Calculated properties

## Cl-substituted α-Ga2O3 (R-3c) ([Cl] = 2.6×10²¹ cm⁻³, 4.17% of O sites), periodically repeated neutral dopants, lattice constants fixed at the undoped r2SCAN values, no SOC
LAK on r²SCAN geometries results
remark: the same calculation in HSE06 missed its lab check
calculated change in the band gap on doping (between the host-like band edges): 0.069 eV

## tellurium-doped InSb (F-43m) with a dopant concentration of 9.0×10²⁰ atoms/cm³ (6.25% of the antimony replaced), periodically repeated neutral impurity, at the pure host's r2SCAN+rVV10 lattice constants, SOC not included
TASK on r²SCAN geometries results
remark: the same calculation in HSE06 missed its lab check
calculated change in the band gap on doping (between the host-like band edges): -0.005 eV

## Si3Ge (space group P-4m2) in which Sn replaces 1.04% of the Si atoms (3.8×10²⁰ cm⁻³), ordered alloy host, neutral periodic dopants, site surrounded by 2 Si and 2 Ge, undoped r2SCAN lattice kept, Wyckoff site symmetry mm2, no SOC
LAK on r²SCAN geometries results
remark: the same calculation in HSE06 missed its lab check; another form is close in energy, and other methods may prefer it
calculated change in the band gap on doping (between the host-like band edges): -0.025 eV

## N-doped diamond (Fd-3m) with [N] = 5.5×10²¹ cm⁻³ (3.12 at.% on C sites), periodic doping, neutral charge state, lattice vectors held at pristine r2SCAN values, 3m symmetry at the dopant, SOC off
LAK on r²SCAN geometries results
remark: not checked against measurements; other states lie between the host-like edges
calculated change in the band gap on doping (between the host-like band edges): -0.163 eV

## cubic SrTiO3 (Pm-3m) with La/(La+Sr) = 6.25% (1.0×10²¹ cm⁻³), periodically repeated neutral dopants, lattice constants fixed at the undoped r2SCAN values, no SOC
LAK on r²SCAN geometries results
remark: the same calculation in HSE06 missed its lab check; forms that distort the whole host were lower
calculated change in the band gap on doping (between the host-like band edges): 0.117 eV

## W-doped rutile GeO2 (P42/mnm) with 6.25% of the Ge sites substituted (2.2×10²¹ cm⁻³), neutral dopant superlattice, lattice fixed at the undoped r2SCAN value, D2h site, without SOC
r²SCAN results
remark: the same calculation in HSE06 missed its lab check; another form is close in energy, and other methods may prefer it; dopant states pin the Fermi level, so the carrier count is an estimate
calculated change in the band gap on doping (between the host-like band edges): 0.294 eV

## InSb (F-43m) with B on 3.12% of the In sites (4.5×10²⁰ cm⁻³), periodic array of neutral dopants, at the undoped r2SCAN+rVV10 lattice, no spin-orbit coupling
HSE06 on r²SCAN geometries results
remark: this method missed its lab check
calculated change in the band gap on doping (between the host-like band edges): -0.150 eV

## sulfur-doped BAs (F-43m) with a dopant concentration of 5.7×10²⁰ atoms/cm³ (1.56% of the arsenic replaced), periodically repeated neutral dopants, lattice constants fixed at the undoped r2SCAN values, no SOC
TASK on r²SCAN geometries results
remark: the same calculation in HSE06 missed its lab check
calculated change in the band gap on doping (between the host-like band edges): -0.034 eV